First-principles data

At the PBEsol level, the loosely packed step along the [11-2] direction on the (111) facet of Co (cobalt metal) (space group No. 225) (unreconstructed, one layer high, from the vicinal (132) surface with terraces 4.9 Å wide, for the Co atom with 11 neighbours within 2.94 Å) shows an outward displacement from the bulk site (normal to the vicinal surface) of 0.05 Å, a mean change in its bond lengths from the bulk of -0.3 %, a centre of its occupied d states (relative to the Fermi level) of -2.26 eV and an atomic magnetic moment of 1.64 μB. According to r2SCAN, the (111) facet of AlP (aluminum monophosphide) (space group No. 216) (19.0 Å slab, relaxed in the 1×1 cell, cut between atomic planes 2.37 Å apart, with Al outermost on one side and P on the other, on the side cut with P outermost, for the Al atom 0.66 Å below the outermost atom) (remark: may depend on the slab's thickness) has an outward displacement from the bulk site of 0.04 Å, a lateral displacement from the bulk site of 0.00 Å, a Bader charge of 2.13 e, a shortest Al-P distance of 2.329 Å and an atomic magnetic moment of 0.01 μB.